- orthorhombic BaCaSi in Pnma: vdW-DF-cx formation energy from the elements -0.5 eV atom⁻¹